{"formula": "polar o-phase (Pca21) ZrO2 (010) film with 6 layers of metal ions and vacuum on both sides", "case": "bulk P along [001], HF surface density of 2 per 27 Å² on each of the two faces", "xc": "r2SCAN+rVV10", "remark": "not checked against measurements", "percentage change from bulk in the separation of cation layers 1 and 2 (labelled from the surface inwards, mean of upper and lower faces) [%]": -1.5, "percentage change from bulk in the separation of cation layers 2 and 3 (labelled from the surface inwards, mean of upper and lower faces) [%]": 0.1, "percentage change from bulk in the separation of cation layers 3 and 4 (labelled from the surface inwards, mean of upper and lower faces) [%]": -0.4}
{"formula": "free-standing GeO2 in the rutile structure (P42/mnm, (110) slab, thickness = 4 cation layers)", "case": "2×1 slab, both faces treated alike, 1 × (2 N substituting 3 O) per face, per 36 Å² cell", "xc": "r2SCAN+rVV10", "remark": "not checked against measurements", "percentage change from bulk in the separation of cation layers 1 and 2 (labelled from the surface inwards, mean of upper and lower faces) [%]": -0.1, "percentage change from bulk in the separation of cation layers 2 and 3 (labelled from the surface inwards, mean of upper and lower faces) [%]": 0.1}